| crystal | symmetry | system | experimental value | functional | result |
|---|---|---|---|---|---|
| orthorhombic MoF6 | - | - | density = 3.27 g/cm³ (orthorhombic, 237 K) | r²SCAN+U+rVV10 | density ρ 3.72 g/cm³; formation energy with respect to competing phases -317 meV atom⁻¹ |
| SnSiO4 | C2 | - | - | r²SCAN+rVV10 | density ρ 4.68 g/cm³; formation energy with respect to competing phases 60 meV atom⁻¹; E_coh 5.72 eV per atom |
| ErFeZn2 | Cmm2, #35 | - | - | r2SCAN | density ρ 8.40 g/cm³; formation energy with respect to competing phases 60 meV atom⁻¹; total DOS at the Fermi energy 0.54 per eV per atom |
| Mg6As | C2/m | - | - | r2SCAN | density ρ 2.37 g/cm³; formation energy with respect to competing phases 55 meV atom⁻¹; E_coh 2.10 eV per atom; total DOS at the Fermi energy 0.27 per eV per atom |
| SrFe2SiO5 | P63, #173 | - | - | r²SCAN+U | density ρ 4.24 g/cm³; formation energy with respect to competing phases 98 meV atom⁻¹ |
| BaSnRuO5 | P-1, #2 | - | - | r2SCAN | density ρ 6.51 g/cm³; formation energy with respect to competing phases 48 meV atom⁻¹; E_coh 5.16 eV per atom |
| Zn3InGaN4 | Cmc21, #36 | - | - | r2SCAN | density ρ 6.49 g/cm³; formation energy with respect to competing phases 37 meV atom⁻¹; E_coh 3.35 eV per atom; total DOS at the Fermi energy 0.00 per eV per atom |
| Ag3PO4 | C2/c | no spin | Ag3PO4 (P-43n): density = 6.37 g/cm³ | r²SCAN+rVV10 | density ρ 6.41 g/cm³; E_coh 4.31 eV per atom |
| V2MoO4 | Cc, #9 | - | - | r²SCAN+U | density ρ 5.77 g/cm³; formation energy with respect to competing phases 136 meV atom⁻¹ |
| Al2S3 | R-3c, #167 | - | density = 2.36 g/cm³ (γ) | PBEsol | density ρ 2.92 g/cm³; formation energy with respect to competing phases 10 meV atom⁻¹ |
| Cu3MgSi4O12 | Pmma, #51 | - | - | r²SCAN+U | density ρ 3.77 g/cm³ |
| Nd3Lu3CrSbTe | P-6 | - | - | PBEsol | density ρ 8.67 g/cm³; formation energy with respect to competing phases 87 meV atom⁻¹; total DOS at the Fermi energy 0.79 per eV per atom |
| Fe3Rh2 | R-3m | - | - | r2SCAN | density ρ 9.48 g/cm³; formation energy with respect to competing phases 60 meV atom⁻¹; E_coh 5.13 eV per atom; total DOS at the Fermi energy 0.51 per eV per atom |
| ScMn2GaGe | I4mm, #107 | - | - | r2SCAN | density ρ 5.84 g/cm³; formation energy with respect to competing phases 88 meV atom⁻¹; E_coh 3.86 eV per atom; total DOS at the Fermi energy 0.55 per eV per atom |
| ZnAlGeN3 | Cc, #9 | - | - | r2SCAN | density ρ 5.18 g/cm³; formation energy with respect to competing phases 5 meV atom⁻¹; E_coh 4.65 eV per atom |
| Ti2NbAl2 | P21/m, #11 | - | - | r2SCAN | density ρ 4.89 g/cm³; formation energy with respect to competing phases 21 meV atom⁻¹; E_coh 4.98 eV per atom; total DOS at the Fermi energy 0.47 per eV per atom |
| CaScCF | P21/m, #11 | - | - | r2SCAN | density ρ 2.73 g/cm³; formation energy with respect to competing phases 180 meV atom⁻¹; E_coh 5.37 eV per atom |
| Hf12Re3Ir49 | Fm-3m, #225 | - | - | r2SCAN | density ρ 20.87 g/cm³; formation energy with respect to competing phases -3 meV atom⁻¹; E_coh 7.68 eV per atom; total DOS at the Fermi energy 0.45 per eV per atom |
| PrH3 | P213 | - | PrH3 (fcc, Fm-3m): density = 5.56 g/cm³ | r2SCAN | density ρ 5.68 g/cm³ |
| YMoAlC | P-1 | - | - | r2SCAN | density ρ 5.71 g/cm³; formation energy with respect to competing phases 27 meV atom⁻¹; E_coh 5.68 eV per atom; total DOS at the Fermi energy 0.53 per eV per atom |
| BaLaNb2O7 | Imma, #74 | - | - | r2SCAN | density ρ 6.04 g/cm³; formation energy with respect to competing phases 111 meV atom⁻¹; E_coh 6.69 eV per atom; total DOS at the Fermi energy 0.25 per eV per atom |
| ZrTa2Zn | F-43m, #216 | - | - | r2SCAN | density ρ 11.89 g/cm³; formation energy with respect to competing phases 266 meV atom⁻¹; E_coh 5.67 eV per atom; total DOS at the Fermi energy 1.20 per eV per atom |
| CrMoF7 | P-1, #2 | - | - | r²SCAN+U+rVV10 | density ρ 4.18 g/cm³ |
| AgCu2Se2 | P-4m2, #115 | - | - | r²SCAN+rVV10 | density ρ 6.57 g/cm³; formation energy with respect to competing phases 62 meV atom⁻¹; E_coh 3.46 eV per atom; total DOS at the Fermi energy 0.48 per eV per atom |